Simulation summary

tetragonal SmSF (P4/nmm)
functional: PBEsol
PBEsol energy gap between non-f states at the valency found in the Hubbard-I limit: 1.1 eV

tetragonal NpBa2S6 (I-4m2)
functional: PBEsol
PBEsol energy gap between non-f states at the valency found in the Hubbard-I limit: 1.0 eV